I4/mmm MoSi2(001) on R-3m SrZrN2(10-14) / r2SCAN+rVV10 with HSE06 band edges (remark: this method failed a lab check: a barrier's change between two metals on one substrate) / Φ_Bn: 0.00383 eV / Φ_Bp: 1.14 eV
Al in contact with InP(110) / r2SCAN with HSE06 band edges (remark: this method failed a lab check: a barrier's change between two contacts on one III–V crystal; this method failed a lab check: a barrier's change between two nitrides or other such compounds on Si or Ge) / Φ_Bn: 0.257 eV / Φ_Bp: 1.08 eV; vs experiment: Al on InP: Schottky barrier for electrons = 0.5 eV (300 K, n-type, highest reported value), Schottky barrier for holes = 0.62 eV (single crystal, (100) face, in situ cleaned, p-type, XPS)
fcc Ag(111) on an orthorhombic Ca2Si(100) substrate / r2SCAN+rVV10 with HSE06 band edges (remark: this method failed a lab check: a barrier's change between two metals on one substrate) / Φ_Bn: 0.0598 eV / Φ_Bp: 0.617 eV
hexagonal Be(0001) on a cubic GaAs(110) substrate / r2SCAN+rVV10 with HSE06 band edges (remark: this method failed a lab check: a barrier's change between two metals on one substrate) / Φ_Bn: 0.355 eV / Φ_Bp: 0.951 eV; vs experiment: Be on GaAs: Schottky barrier for electrons = 0.81 eV (n-type)
Pd in contact with InAs(110) / r2SCAN with HSE06 band edges (remark: this method failed a lab check: a barrier's change between two contacts on one III–V crystal; this method failed a lab check: a barrier's change between two nitrides or other such compounds on Si or Ge) / Φ_Bn: -0.320 eV / Φ_Bp: 0.570 eV
fcc Al(111) on an orthorhombic Ag3PS4(010) substrate / r2SCAN+rVV10 with HSE06 band edges (remark: this method failed a lab check: a barrier's change between two metals on one substrate) / Φ_Bn: 0.968 eV / Φ_Bp: 1.33 eV
VTe2–single-layer ZrSe2 interface / r2SCAN+rVV10 with HSE06 band edges (remark: this method failed a lab check: a barrier's change between two contacts, against spectra) / Φ_Bn: 0.265 eV / Φ_Bp: 0.777 eV
Ti5Si3 in contact with In2AsP(001) / r2SCAN with HSE06 band edges (remark: this method failed a lab check: a barrier's change between two contacts on one III–V crystal; this method failed a lab check: a barrier's change between two nitrides or other such compounds on Si or Ge) / Φ_Bn: 0.0596 eV / Φ_Bp: 0.691 eV